Compound, Symmetry, System, Functional, Result, observed
AgZn2InTe4, "I-4, No. 82", -, r2SCAN, bulk modulus B0 46 GPa, -
BiIn4Te3, "I4/mmm, No. 139", (100) face, r2SCAN, adsorption energy of the undissociated H2O molecule with the r²SCAN meta-GGA -0.37 eV, -
Sr3CaV12O32, "C2/m, No. 12", -, r2SCAN+U, mean atomic volume 13.9 Å³ per atom, -
Al31Ge16SbS16, "P2, No. 3", -, r2SCANh, lowest Γ-point optical vibrational wavenumber 54 cm^-1; ω_max(Γ) without LO-TO splitting 425 cm^-1, -
DyZrN2, R-3m, -, r2SCAN, theoretical density 8.92 g/cm3; signed distance to the hull of all other phases (positive above) -9 meV atom⁻¹; electronic density of states at the Fermi level N(EF) 0.23 per eV per atom, -
MgCu2Ge2, "I4/mmm, No. 139", -, r2SCAN, theoretical density 6.13 g/cm3; signed distance to the hull of all other phases (positive above) 112 meV atom⁻¹; cohesive energy Ec 3.47 eV atom⁻¹; electronic density of states at the Fermi level N(EF) 0.31 per eV per atom, -
aragonite calcium carbonate, -, (210) face, r2SCAN+rVV10, surface formation energy 0.71 J/m^2, CaCO3 (R-3c): surface energy 0.23 J/m² (experimental)
C16 Zr2Ni, "I4/mcm, No. 140", "(332) face, no spin", r2SCAN, surface formation energy 1.92 J/m^2, -
Rb2SrBr4, "Pbam, No. 55", (110) face, r2SCAN+rVV10, surface formation energy 0.25 J/m^2, -
K3SbS3, P213, neutral S vacancy, r2SCAN, vacancy-induced change in total magnetic moment 0.00 μB, -
Gd2Ru2In, "P4/mbm, No. 127", -, r2SCAN, max. atomic moment 7.11 μB; spontaneous magnetization 1.52 T; modulus of the electron spin polarization P(EF) 49 %; energetic preference for ferromagnetism over the lowest-lying alternative ordering 13 meV per magnetic atom, -
CuTaO3, C2/m, -, r2SCAN, energy of the self-trapped electron level below the conduction band edge 0.56 eV; electron self-trapping energy 0.25 eV; Ta-centered electron polaron level depth 0.56 eV, -